First-principles data

With transition-state theory on r2SCAN+rVV10 (no better than guessing on published processes), we obtain for the initial uptake of (1-ethyl-1,4-cyclohexadiene)(ethylbenzene)ruthenium after the inhibitor bis(dimethylamino)dimethylsilane (100 Pa; a full layer wherever it stays) on pair of bare Ru(0001) and, as its reference, amorphous SiO2 with 4.1 OH/nm² (precursor at 10 Pa) (remark: this method missed its lab check on sticking probabilities; first steps on ideal surfaces, not a film's selectivity; one patch of a glass that a learned potential made; the reference surface relaxed to a lower form; the slab has a lower form; this approach missed its lab check on selectivity; uptake on Ru(0001) is rough; uptake on SiO2 is rough) a log10 of the uptake rate ratio of Ru(0001) to SiO2 at 150 °C of 2.5, a log10 of the uptake rate ratio of Ru(0001) to SiO2 at 250 °C of 2.4 and a log10 of the uptake rate ratio of Ru(0001) to SiO2 at 350 °C of 2.3.